r²SCAN run on Ge dangling bond with three O back-bonds plus an added H atom near the interface between GeO2 and Ge(111), 5.9 Å from interface 2 on the amorphous GeO2 side (remark: one site in one model; its depth differs with its charge; a lower structure may be missing; not checked against measurements) finished: Eb (>0 bound) vs. interstitial H at 4.7 Å in a-GeO2, EF = E_VBM(Ge) = 1.08 eV, Eb (>0 bound) vs. interstitial H at 4.7 Å in a-GeO2, EF at Ge mid-gap = 1.34 eV